{"compound": "Cu6Zn", "space_group": "R-3m", "system": "-1.5% biaxial strain in the (0001) plane", "method": "PET-OMat-S (machine-learned potential)", "cell volume per atom [Å^3/atom]": 11.9}
{"compound": "tetragonal ordered Ta0.5Nb0.5C", "space_group": "No. 123", "method": "r²SCAN", "enthalpy of formation [eV per atom]": -0.72}